First-principles data

formula, symmetry, theory, result
TaVGe, "Pnma, No. 62", r2SCAN, resistivity times mean free path along worst axis 30.0 ×10⁻¹⁶ Ω m²
VIrB3, Cmcm, r2SCAN, resistivity times mean free path along worst axis 31.8 ×10⁻¹⁶ Ω m²
Y2IrAl4Ge2, "I4/mmm, No. 139", r2SCAN, resistivity times mean free path along worst axis 87.3 ×10⁻¹⁶ Ω m²
Ca2YSe3, "Immm, No. 71", r2SCAN+rVV10, resistivity times mean free path along worst axis 27.3 ×10⁻¹⁶ Ω m²
MnNiAs4, "P2/m, No. 10", r2SCAN, resistivity times mean free path along worst axis 34.7 ×10⁻¹⁶ Ω m²
Hf5Mn4Pt, "P4/mmm, No. 123", r2SCAN, resistivity times mean free path along worst axis 62.1 ×10⁻¹⁶ Ω m²
LaNiIrGe2, "I-4m2, No. 119", r2SCAN, resistivity times mean free path along worst axis 23.6 ×10⁻¹⁶ Ω m²; spin polarisation of current 13 %
Sc5Ga2Bi2, "Cmce, No. 64", r2SCAN, resistivity times mean free path along worst axis 196 ×10⁻¹⁶ Ω m²; spin polarisation of current 55 %
ZrFe3, "R-3m, No. 166", r2SCAN, resistivity times mean free path along worst axis 24.1 ×10⁻¹⁶ Ω m²; spin polarisation of current 12 %
Pt2InGe, Pmmn, r2SCAN, resistivity times mean free path along worst axis 16.7 ×10⁻¹⁶ Ω m²
La5AgPb3, "P63/mcm, No. 193", r2SCAN, resistivity times mean free path along worst axis 102 ×10⁻¹⁶ Ω m²; spin polarisation of current 80 %
Y2Rh4In3, Cmce, r2SCAN, resistivity times mean free path along worst axis 33.5 ×10⁻¹⁶ Ω m²
Y3AuN, "Cmcm, No. 63", r2SCAN, resistivity times mean free path along worst axis 128 ×10⁻¹⁶ Ω m²; spin polarisation of current 9 %
Mg2Ni3Ga2, "R-3m, No. 166", r2SCAN, resistivity times mean free path along worst axis 13.4 ×10⁻¹⁶ Ω m²
FeSn4, "I4/mmm, No. 139", r2SCAN, resistivity times mean free path along worst axis 23.3 ×10⁻¹⁶ Ω m²; spin polarisation of current 49 %
Zr2Fe, Pnma, r2SCAN, resistivity times mean free path along worst axis 37.3 ×10⁻¹⁶ Ω m²